Calculated properties

Crystal, Symmetry, System, Theory, Remark, Density of electronic states g(E) within roughly 0.4 eV on either side of the Fermi level [states/eV per atom]
tetragonal ordered Zr0.625Ti0.375N, P4/mmm, -, BEEF-vdW, -, 0.396
tetragonal PdCoSn4 intermetallic, P4/mmm, -, PBEsol, -, 0.402
monoclinic Y2Au2Hg3 intermetallic, C2/m, -, r2SCAN+SOC, -, 0.513
Ba2AgZn3Sb4, C222, -, rMS-RPBEl, -, 0.245
tetragonal TiV2Sn intermetallic, P4_2/mmc, "Nb_Ti defect, with 12.5% niobium", r²SCAN, "doubtful: the cells may differ in a second way, such as a distortion that only some of them made, so their differences needn't come from the stated change", 1.272
orthorhombic Sc4C2SSe, Amm2, -, PBEsol, -, 0.120
monoclinic CaAg2Zn9 intermetallic, C2/m, "Vac_Zn^{0} defect (site 2 of 3), cell size N_atoms = 36", PBEsol, -, 0.282
trigonal strontium palladium bismuth antimonide (Sr3Pd4Bi2Sb2), P-3m1, -, HSE06, -, 0.272
triclinic W4Ni3 intermetallic, P1, -, HISS, -, 0.558
tetragonal Pd5AuCu2 intermetallic, I4/mmm, -, HSE06, -, 0.563
monoclinic MoVTi6C6N2, Pm, -, GAM, -, 0.371
HfTa2SnSe8, P2/m, -, optB88-vdW, -, 0.240